Calculated properties

Within DFT-r2SCAN, zinc-blende FeN (P = 6 GPa) (remark: doubtful) is found to have a density of states N(E) averaged over approximately E_F ± 0.2 eV of 0.540 states/eV per atom and a mean carrier speed at the Fermi energy of 4.130 10⁵ m/s.
Heusler AuAgZn₂ was studied in DFT-r2SCAN, where its density of states N(E) averaged over approximately E_F ± 0.2 eV equals 0.227 states/eV per atom and its mean carrier speed at the Fermi energy equals 14.89 10⁵ m/s.